Formula, Space group, System, Functional, Result, experimental value
Ge3Si5, Pmm2, -, PBE0, calculated VBM–CBM gap 1.70 eV, -
AlB3N4, P-6m2, -, r²SCAN+rVV10, average electron effective mass 0.89 m_0, -
LaIrGe3, I4mm, on the lattice of LaFeGe3, LDA, electronic density of states near the Fermi level (within about 0.2 eV) 0.283 states/eV per atom, -
TaMoCN, P3m1, +2.4% shear strain between [0001] and [1-100], SevenNet-l3i5 (machine-learned potential), total energy per atom referenced to zero strain -1.746 meV per atom; τ -1.812 GPa, -
LaNi2Sn2, I4/mmm, at 8 GPa, r²SCAN, cell parameter a 4.368 Å; unit-cell edge length c 10.17 Å; calculated density 8.449 g cm⁻³; average nearest-neighbor distance ⟨dNN⟩ 2.642 Å; shortest Sn–X distance (X in the first shell) 2.464 Å; maximum first-shell Sn–neighbour separation r_max 2.464 Å, "LaNi2Sn2 (CeAl2Ga2 type, I4/mmm) at ambient pressure: a = 4.461, c = 10.19 Å"
CdMg3S2Se2, Cmm2, -, GGA-PBEsol, mean atomic volume 24.8 Å3/atom, -
InYAlN3, Cm, -, PET-OMAD-S (machine-learned potential), lowest ω_opt(Γ) (< 0 if imaginary) 79.56 cm^-1, -
Ga6P3As2Sb, P1, -, HSE, calculated minimum vertical band gap 1.283 eV, -